Calculated properties

cyclo-[C(CHCH3)CCCHCH] on Si-terminated NiSi2(111); rev-vdW-DF2; shortest interfacial C–Si bond, adsorbate C to surface Si 1.87 Å; shortest interfacial C–Ni bond, adsorbate C to surface Ni 2.14 Å; longest carbon-carbon bond length in the adsorbate 1.53 Å
CHC adsorbed on Ni/Si-terminated NiSi(111); rev-vdW-DF2; shortest interfacial C–Si bond, adsorbate C to surface Si 1.87 Å; shortest interfacial C–Ni bond, adsorbate C to surface Ni 2.08 Å; intramolecular C–C bond length of the adsorbed species 1.41 Å; C-H bond length of the adsorbed species 1.10 Å
CH2NH2 adspecies on the Si termination of C54 TiSi2(111); rev-vdW-DF2; shortest interfacial C–Si bond, adsorbate C to surface Si 1.92 Å; shortest interfacial N–Ti bond, adsorbate N to surface Ti 2.32 Å; C-H bond length of the adsorbed species 1.10 Å; C-N bond length of the adsorbed species 1.49 Å; longest intra-adsorbate N-H bond length 1.03 Å
CH3CCH2(ads) on Si-terminated WSi2(112), tetragonal phase; rev-vdW-DF2; shortest interfacial C–Si bond, adsorbate C to surface Si 1.89 Å; longest intra-adsorbate C-H bond length 1.10 Å; longest carbon-carbon bond length in the adsorbate 1.50 Å
CH3C(C)NCCH on Co/Si-terminated CoSi(100); rev-vdW-DF2; shortest interfacial C–Si bond, adsorbate C to surface Si 1.81 Å; shortest interfacial C–Co bond, adsorbate C to surface Co 1.83 Å; longest carbon-carbon bond length in the adsorbate 1.50 Å; longest intra-adsorbate C-N bond length 1.31 Å
CH2C(ads) on Si-terminated MoSi2(112), tetragonal phase; rev-vdW-DF2 (remark: the surface itself rearranges); shortest interfacial C–Si bond, adsorbate C to surface Si 1.86 Å; shortest interfacial C–Mo bond, adsorbate C to surface Mo 2.27 Å; intramolecular C–C bond length of the adsorbed species 1.42 Å; C-H bond length of the adsorbed species 1.10 Å
acetylacetone (enol) adsorbed on bare CoSi2(111), ending in a Si-Co-Si trilayer, undissociated, 0.91 molecules/nm²; r2SCAN+rVV10; closest bonding distance of adsorbate C to surface Si 2.11 Å; closest bonding distance of adsorbate C to surface Co 2.08 Å; closest bonding distance of adsorbate O to surface Si 1.70 Å; largest change in C-O bond length on adsorption 0.223 Å; largest adsorption-induced change in C-C bond length 0.083 Å; largest change in O-H bond length on adsorption -0.025 Å
CHCHCH adsorbed on Si-terminated TaSi2(10-12); rev-vdW-DF2; shortest interfacial C–Si bond, adsorbate C to surface Si 1.83 Å; shortest interfacial C–Ta bond, adsorbate C to surface Ta 2.40 Å; C-H bond length of the adsorbed species 1.10 Å; longest carbon-carbon bond length in the adsorbate 1.42 Å